Simulation summary

Calculations on a sheet of CuBrCl with DFT-r2SCAN yield a calculated band gap of 0.58 eV. Calculations on LiAg2H6 (P321) (-1.5% equibiaxial strain in (10-10)) with DFT-PBEsol yield a lattice constant c of 4.256 Å, a density of 4.842 g/cm³, a mean distance to the nearest neighbour of 1.818 Å, a shortest distance from H to its first shell of neighbours of 1.797 Å, a longest distance from H to its first shell of neighbours of 1.976 Å and a strain normal to the (10-10) plane of 1.063 %. Calculations on SnSiC2 (P-4m2) (+0.8% equibiaxial strain in (001)) with revPBE yield a calculated band gap of 1.34 eV. With DFT-PBEsol, we obtain for AgAuO (Cmme) (uniaxial strain ε = +2.4% along [100]) an electron effective mass of 0.45 electron masses.